Simulation summary

r²SCAN predicts that Sc3Se2Si in Immm, orthorhombic has a density of 4.33 g/cm³, an energy above competing phases of -1 meV/atom, a cohesive energy of 5.17 eV/atom and a states at Fermi level of 0.32 per eV per atom.
r²SCAN gives CHf4N3 in P6_3mc, hexagonal an energy of formation of -1.73 eV/atom.
HSE06 predicts that Ir3RhS6 in P-1, triclinic has a calculated least direct gap of 1.59 eV, a density of 9.31 g/cm³ and an energy above competing phases of 0 meV/atom.
r²SCAN+rVV10 gives InGeTe2 in R-3m a net moment of 0.00 μB/atom.
r²SCAN gives the (110) surface of Li2Ti3Pd2AuIn3 in I-4m2 (remark: may be polar) a surface energy of 1.63 J/m2.
r²SCAN with the gap of HSE06, with independent particles gives Ge8Ir8Nb3Ta3V2 in Pmm2, orthorhombic a film's extinction coefficient k at 365 nm of 2.40 and a film's refractive index n at 365 nm of 4.32.
Boltzmann equation in the hybrid HSE06 gives ZnBeGeSiN4 in I-4 (temperature: 300) a mean lattice thermal conductivity at 300 K by the Boltzmann equation in HSE06 of 55.40 W/(m K), a lattice thermal conductivity in HSE06 at 300 K in the worst direction of 52.0 W/(m K), a ratio of the best direction's lattice thermal conductivity to the worst's at 300 K by the Boltzmann equation in HSE06 of 1.19, a mean width of the phonons, as a share of their frequency, at 300 K by the Boltzmann equation in HSE06 of 0.36 % and a share of the lattice thermal conductivity that is tunnelling between modes at 300 K by the Boltzmann equation in HSE06 of 0.17 %.
r²SCAN+U predicts that CdO6V2 in C2/m, monoclinic has an energy of formation of -2.18 eV/atom.
r²SCAN+U gives Nd3Ni2TaO9 in P21/c a shear modulus of 76 GPa.
r²SCAN predicts that Al5Mn3 in I4/mmm, tetragonal has a volume of 14.1 Å³/atom.
HSE06 predicts that CaMgO18Sn5Sr3Y2 in P2_1/m, monoclinic has a net moment of 0.00 μB/atom.
r²SCAN gives GeHfO4 in I4_1/a, tetragonal a density of 8.44 g/cm³, an energy above competing phases of -18 meV/atom and a cohesive energy of 6.43 eV/atom.
r²SCAN predicts that BeIn2S4 in Fd-3m, cubic has a shear modulus of 41 GPa and a Young's modulus of 106 GPa.
r²SCAN, for the best-conducting or the mean polarisation predicts that C3Cl7FHf4V3 in P3m1, trigonal (remark: above a zero of ε1 at 1.36 eV that is too damped to count) has an energy of the lowest plasmon for the best-conducting or the mean polarisation of 21.30 eV.
the bands' velocities (r²SCAN, with PBEsol's spin-orbit correction) predicts that C2GaHf4In in R3m, rhombohedral has a plasma energy in r2SCAN, with any correction for spin-orbit coupling of 3.24 eV.
HSE06 predicts that N2O5Ti4 in P-1, triclinic has a calculated band gap of 2.76 eV.
r²SCAN predicts that B4C4Li3 in P2/m, monoclinic has a density of 2.05 g/cm³, an energy above competing phases of 96 meV/atom, a cohesive energy of 5.74 eV/atom and a states at Fermi level of 0.21 per eV per atom.
r²SCAN+rVV10 predicts that BaTeF6 in R-3 has a net moment of 0.00 μB/atom.
r²SCAN+rVV10, for the best-conducting or the mean polarisation predicts that rock-salt SnAs in Fm-3m has a photon energy at which transitions between bands give an ε2 of 1 for the best-conducting or the mean polarisation of 1.11 eV.
HSE06 predicts that ZnNi2O4 in I41/amd (temperature: 300) has a share of the heat-carrying phonons' scattering that is by four-phonon collisions at 300 K by the Boltzmann equation in HSE06 of 3.2 %, a free path beyond which half of the heat is carried at 300 K by the Boltzmann equation in HSE06 of 130.3 nm and a rise in the lattice thermal conductivity in HSE06 at 300 K with one isotope of each element of 3.8 %.
r²SCAN predicts that Sr2Al in C2/m has a bulk modulus of 19 GPa.
r²SCAN gives Bi2Cs4Mg (111) in Pbca, orthorhombic a surface energy of 0.17 J/m2.
rev-vdW-DF2 predicts that CuTe5 in C2/m, monoclinic has a net moment of 0.00 μB/atom.
r²SCAN+rVV10 gives BaLi2Sn2Te4 in R-3m, rhombohedral a net moment of 0.00 μB/atom.